Formula  Symmetry  System  Theory  Electronic DOS in a window of about ±0.2 eV centered on the Fermi energy [states/eV per atom]  Energy relative to the unstrained structure [meV atom⁻¹]  Shear component of the stress tensor [GPa]
tetragonal Sc6AlSn  P4/mmm  [001], [100] shear strain component = +4.5%  r2SCAN-L  1.763  7.458  2.332